VNbO$_{4}$ (space group Cmmm)
functional: PBEsol
unit cell dimension a: 6.568 Å
cell length b: 6.659 Å
unit cell dimension c: 2.955 Å
crystallographic density D$_{x}$: 5.341 g/cm^3
mean nearest-neighbour distance: 1.972 Å
minimum first-shell distance around O: 1.962 Å

MgZnO2 (space group R3m), +0.5% biaxial strain in the (0001) plane
functional: PBE
min. optical phonon freq. at Γ (imag. as negative): 119.9 cm-1
mean high-frequency relative permittivity: 3.845

wurtzite AlSb, -1.5% (10$\bar{1}$0) biaxial strain
functional: HSE06@PBE
calculated smallest direct gap: 1.427 eV
expt.: unstrained AlSb (F-43m): smallest direct gap = 2.27 eV (300 K)

KNaAgI3 (space group Pmm2)
functional: PBE
formation enthalpy: -1.07 eV atom⁻¹